DFT results

rev-vdW-DF2 predicts that substitutional As on one Al site 2.8 Å below the Al-terminated RuAl(100) surface (remark: this method missed its lab check on pure metals) has an As-on-Al defect formation energy E_f (chemical potentials: gas-phase AsH3 − 3/2 H2 for As, elemental solid for Al) of 0.09 eV and an impurity segregation energy, E(this site) − E(same site type 5.8 Å deep) of 0.29 eV.

BEEF-vdW on rescaled rev-vdW-DF2 geometries predicts that substitutional Ni on one Al site 1.1 Å below the Al-terminated Al3Ti(110) surface (remark: the same calculation in rev-vdW-DF2 missed its lab check on pure metals) has a substitution energy E_sub (Ni from FM bulk Ni, Al to bulk Al) of 0.57 eV and an impurity segregation energy, E(this site) − E(same site type 4.0 Å deep) of -0.38 eV.